Within harmonic transition-state theory on r²SCAN+rVV10//rev-vdW-DF2, the reaction CH3C(C)CH* → CH3C(C)C* + H* on Ru(10-15) (remark: the same calculation in rev-vdW-DF2 missed its lab check on barriers) is found to have a log10 of the forward rate constant in s⁻¹ (200 °C) of 0.4, a log10 of the forward rate constant in s⁻¹ (300 °C) of 2.7, a log10 of the forward rate constant in s⁻¹ (400 °C) of 4.3 and a log10 of the backward rate constant in s⁻¹ (300 °C, per site at unit coverages) of 3.7.

the reaction CH3NHCH* → CH3NHC* + H* on Co(0001) was studied in harmonic transition-state theory on r²SCAN+rVV10//rev-vdW-DF2 (remark: the same calculation in rev-vdW-DF2 missed its lab check on barriers), where its log10 of the forward rate constant in s⁻¹ (200 °C) equals 12.2, its log10 of the forward rate constant in s⁻¹ (300 °C) equals 12.5, its log10 of the forward rate constant in s⁻¹ (400 °C) equals 12.8 and its log10 of the backward rate constant in s⁻¹ (300 °C, per site at unit coverages) equals 6.9.

MeC(NMe)2* + CH₃CH₂OH* → MeC(NMe)(NHMe)* + CH₃CH₂O* on Cu(111) (HMe-amd: N,N'-dimethylacetamidine, Me-amd: N,N'-dimethylacetamidinate) was studied in harmonic transition-state theory on rev-vdW-DF2 (remark: this method missed its lab check on barriers), where its log10 of the forward rate constant in s⁻¹ (200 °C, per site at unit coverages) equals 12.2, its log10 of the forward rate constant in s⁻¹ (300 °C, per site at unit coverages) equals 12.0, its log10 of the forward rate constant in s⁻¹ (400 °C, per site at unit coverages) equals 11.9 and its log10 of the backward rate constant in s⁻¹ (300 °C, per site at unit coverages) equals 11.8.

dissociation of adsorbed N2H4 into 2 adsorbed NH2 on Mo(110) at a Cl precoverage of 8.9 nm⁻² (surface cell area 1.12 nm²) was studied in harmonic transition-state theory on r²SCAN+rVV10//rev-vdW-DF2 (remark: the same calculation in rev-vdW-DF2 missed its lab check on clean surfaces' barriers; the layer rearranges into a higher form than its reference, and a lower one may exist), where its log10 of the forward rate constant in s⁻¹ (200 °C) equals 6.7, its log10 of the forward rate constant in s⁻¹ (300 °C) equals 7.9, its log10 of the forward rate constant in s⁻¹ (400 °C) equals 8.8 and its log10 of the backward rate constant in s⁻¹ (300 °C, per site at unit coverages) equals -7.5.

the reaction CH3CH2CHCH2* → CH3CHCHCH2* + H* on Ir(211) was studied in harmonic transition-state theory on optB88-vdW//rev-vdW-DF2 (remark: the same calculation in rev-vdW-DF2 missed its lab check on barriers), where its log10 of the forward rate constant in s⁻¹ (200 °C) equals 10.8, its log10 of the forward rate constant in s⁻¹ (300 °C) equals 11.1, its log10 of the forward rate constant in s⁻¹ (400 °C) equals 11.4, its log10 of the backward rate constant in s⁻¹ (300 °C, per site at unit coverages) equals 3.7 and its log10 of the reaction probability per collision from the gas (300 °C) equals 0.0.

bond scission in CH₃CC* to give CH₃C* and a carbon adatom on the Ru/Si-terminated (110) facet of RuSi in its CsCl-type phase was studied in harmonic transition-state theory on rev-vdW-DF2 (remark: this method missed its lab check on barriers; a much lower path may exist), where its log10 of the forward rate constant in s⁻¹ (200 °C) equals -3.6, its log10 of the forward rate constant in s⁻¹ (300 °C) equals -0.8, its log10 of the forward rate constant in s⁻¹ (400 °C) equals 1.2 and its log10 of the backward rate constant in s⁻¹ (300 °C, per site at unit coverages) equals 4.3.

the elementary step CH₃CCH* + * → CH₃CC* + H* on Al₃Ti(110) with Al termination was studied in harmonic transition-state theory on r²SCAN+rVV10//rev-vdW-DF2 (remark: the same calculation in rev-vdW-DF2 missed its lab check on barriers), where its log10 of the forward rate constant in s⁻¹ (200 °C) equals 5.2, its log10 of the forward rate constant in s⁻¹ (300 °C) equals 6.7, its log10 of the forward rate constant in s⁻¹ (400 °C) equals 7.9, its log10 of the backward rate constant in s⁻¹ (300 °C, per site at unit coverages) equals 10.8 and its log10 of the reaction probability per collision from the gas (300 °C) equals 0.0.

Within harmonic transition-state theory on optB88-vdW//rev-vdW-DF2, the reaction Co(tmeda)Cl2* + Al(CH3)2* → Co(tmeda)Cl* + Al(CH3)2Cl* on Al/Co-terminated CoAl(110) (tmeda: tetramethylethylenediamine) (remark: the same calculation in rev-vdW-DF2 missed its lab check on barriers; only an estimate, as no saddle converged) is found to have a log10 of the forward rate constant in s⁻¹ (200 °C, per site at unit coverages) of 9.7, a log10 of the forward rate constant in s⁻¹ (300 °C, per site at unit coverages) of 9.8, a log10 of the forward rate constant in s⁻¹ (400 °C, per site at unit coverages) of 9.9 and a log10 of the backward rate constant in s⁻¹ (300 °C, per site at unit coverages) of 4.0.